First-principles data

Formula, Case, Method, Remark, Formation energy (against H2O(g) and H2(g)) [eV]
OH adsorbed on Ir(211) precovered with 1.6 (MeCp) per nm², 1.82 nm² cell, r2SCAN+rVV10//rev-vdW-DF2, the same calculation in rev-vdW-DF2 missed its lab check on clean surfaces, -0.76